crystal, space group, case, theory, remark, result
3C-silicon carbide, No. 216, "O-B pair (O(C)–B(C)), 3C host, defect with charge +1 and Cs point-group symmetry", RPBE at r2SCAN's lattice, -, mean B–Si distance (defect B to 3 Si neighbours) 1.894 Å; mean O–Si distance (defect O to 3 Si neighbours) 1.945 Å
zinc-blende SiGe, F-43m, "B on Ge's site next to a vacancy of Si, an ordered alloy, charge -1, C3v symmetry", RPBE at r2SCAN's lattice, the ground state's spin is unsure; another spin is lower in r2SCAN, "average B–Si bond length (3 bonds of the defect B, 64-site supercell, single k-point) 2.026 Å"